rVV10 predicts that Hf3Fe4Ga (R-3m) (remark: without LO-TO splitting) has a highest zone-center phonon frequency of 242 cm-1.
MACE-MPA-0 (machine-learned potential) gives CoCu2Al3 (P-3m1) a shear modulus (Hill average) of 53.08 GPa, a Young's modulus (Hill average) of 142.7 GPa, an elastic constant C11 of 248.6 GPa, an elastic constant C12 of 116.9 GPa, an elastic constant C13 of 90.74 GPa and an elastic constant C33 of 277.9 GPa.